Computed values

## NaPb2AlF8 in P-1
r2SCAN with spin–orbit coupling results
valence-band spin splitting: 0.00 meV
coefficient α of the SOC-induced valence-band spin splitting: 0.00 eV Å
spin splitting of the conduction band: 0.00 meV
SOC-induced spin-splitting parameter α (conduction band): 0.00 eV Å

## PbCa4Po5 in I4/mmm, #139
r2SCAN with spin–orbit coupling results
valence-band spin splitting: 0.00 meV
coefficient α of the SOC-induced valence-band spin splitting: 0.00 eV Å
spin splitting of the conduction band: 0.00 meV
SOC-induced spin-splitting parameter α (conduction band): 0.00 eV Å

## C8H6Cl2HgN4 in P2/c
r2SCAN with spin–orbit coupling results
valence-band spin splitting: 0.00 meV
coefficient α of the SOC-induced valence-band spin splitting: 0.00 eV Å
spin splitting of the conduction band: 0.00 meV
SOC-induced spin-splitting parameter α (conduction band): 0.00 eV Å

## TaBiBaO6 in P-31c, #163
r2SCAN with spin–orbit coupling results
valence-band spin splitting: 0.00 meV
coefficient α of the SOC-induced valence-band spin splitting: 0.00 eV Å
spin splitting of the conduction band: 0.00 meV
SOC-induced spin-splitting parameter α (conduction band): 0.00 eV Å

## AlTa3P6O24 in R3, #146
r2SCAN with spin–orbit coupling results
valence-band spin splitting: 0.00 meV
spin splitting of the conduction band: 13 meV
SOC-induced spin-splitting parameter α (conduction band): 0.11 eV Å

## SnSr4O6 in R-3c, #167
r2SCAN with spin–orbit coupling results
valence-band spin splitting: 0.00 meV
coefficient α of the SOC-induced valence-band spin splitting: 0.00 eV Å
spin splitting of the conduction band: 0.00 meV
SOC-induced spin-splitting parameter α (conduction band): 0.00 eV Å

## PaTl5S5 in C2/m, #12
r2SCAN with spin–orbit coupling results
valence-band spin splitting: 0.00 meV
coefficient α of the SOC-induced valence-band spin splitting: 0.00 eV Å
spin splitting of the conduction band: 0.00 meV
SOC-induced spin-splitting parameter α (conduction band): 0.00 eV Å

## C10H8BrNO2 in P-1, #2
r2SCAN with spin–orbit coupling results
valence-band spin splitting: 0.00 meV
coefficient α of the SOC-induced valence-band spin splitting: 0.00 eV Å
spin splitting of the conduction band: 0.00 meV
SOC-induced spin-splitting parameter α (conduction band): 0.00 eV Å

## Al3LaCaO7 in Cmm2, #35
r2SCAN with spin–orbit coupling results
valence-band spin splitting: 0.00 meV
spin splitting of the conduction band: 0.00 meV

## GaPb2NaO6 in R3, #146
r2SCAN with spin–orbit coupling results
valence-band spin splitting: 4 meV
spin splitting of the conduction band: 0.00 meV
SOC-induced spin-splitting parameter α (conduction band): 0.06 eV Å

## RaCN2 in R-3m, #166
r2SCAN with spin–orbit coupling results
valence-band spin splitting: 0.00 meV
coefficient α of the SOC-induced valence-band spin splitting: 0.00 eV Å
spin splitting of the conduction band: 0.00 meV
SOC-induced spin-splitting parameter α (conduction band): 0.00 eV Å

## C14H13ClN2PdS in P-1
r2SCAN with spin–orbit coupling results
valence-band spin splitting: 0.00 meV
coefficient α of the SOC-induced valence-band spin splitting: 0.00 eV Å
spin splitting of the conduction band: 0.00 meV
SOC-induced spin-splitting parameter α (conduction band): 0.00 eV Å

## PtK2Se2 in Immm, #71
r2SCAN with spin–orbit coupling results
valence-band spin splitting: 0.00 meV
coefficient α of the SOC-induced valence-band spin splitting: 0.00 eV Å
spin splitting of the conduction band: 0.00 meV
SOC-induced spin-splitting parameter α (conduction band): 0.00 eV Å

## K2MgBeAs2 in Ibam
r2SCAN with spin–orbit coupling results
valence-band spin splitting: 0.00 meV
coefficient α of the SOC-induced valence-band spin splitting: 0.00 eV Å
spin splitting of the conduction band: 0.00 meV
SOC-induced spin-splitting parameter α (conduction band): 0.00 eV Å

## PbBaP2O7 in Pnma, #62
r2SCAN with spin–orbit coupling results
valence-band spin splitting: 0.00 meV
coefficient α of the SOC-induced valence-band spin splitting: 0.00 eV Å
spin splitting of the conduction band: 0.00 meV
SOC-induced spin-splitting parameter α (conduction band): 0.00 eV Å

## ordered Sn0.75Ge0.25O2 in Immm, #71
r2SCAN with spin–orbit coupling results
valence-band spin splitting: 0.00 meV
coefficient α of the SOC-induced valence-band spin splitting: 0.00 eV Å
spin splitting of the conduction band: 0.00 meV
SOC-induced spin-splitting parameter α (conduction band): 0.00 eV Å

## TcSe3O4 in Pm, #6
r2SCAN with spin–orbit coupling results
valence-band spin splitting: 0.00 meV
spin splitting of the conduction band: 1 meV

## In(IO3)3 in P63
r2SCAN with spin–orbit coupling results
valence-band spin splitting: 2 meV
spin splitting of the conduction band: 7 meV
SOC-induced spin-splitting parameter α (conduction band): 0.17 eV Å

## C26H30O10 in P-1, #2
r2SCAN with spin–orbit coupling results
valence-band spin splitting: 0.00 meV
coefficient α of the SOC-induced valence-band spin splitting: 0.00 eV Å
spin splitting of the conduction band: 0.00 meV
SOC-induced spin-splitting parameter α (conduction band): 0.00 eV Å

## NOClF4 in I4cm, #108
r2SCAN with spin–orbit coupling results
valence-band spin splitting: 0.00 meV
spin splitting of the conduction band: 0.00 meV

## CsSnPS4 in Pnma
r2SCAN with spin–orbit coupling results
valence-band spin splitting: 0.00 meV
coefficient α of the SOC-induced valence-band spin splitting: 0.00 eV Å
spin splitting of the conduction band: 0.00 meV
SOC-induced spin-splitting parameter α (conduction band): 0.00 eV Å

## TaMg2AcN4 in Pmn2_1, #31
r2SCAN with spin–orbit coupling results
valence-band spin splitting: 8 meV
coefficient α of the SOC-induced valence-band spin splitting: 0.22 eV Å
spin splitting of the conduction band: 3 meV
SOC-induced spin-splitting parameter α (conduction band): 0.18 eV Å

## C12H18Br2 in P21/c
r2SCAN with spin–orbit coupling results
valence-band spin splitting: 0.00 meV
coefficient α of the SOC-induced valence-band spin splitting: 0.00 eV Å
spin splitting of the conduction band: 0.00 meV
SOC-induced spin-splitting parameter α (conduction band): 0.00 eV Å

## RbCsGeCl4 in I4mm, #107
r2SCAN with spin–orbit coupling results
valence-band spin splitting: 0.00 meV
coefficient α of the SOC-induced valence-band spin splitting: 0.09 eV Å
spin splitting of the conduction band: 0.00 meV
SOC-induced spin-splitting parameter α (conduction band): 0.17 eV Å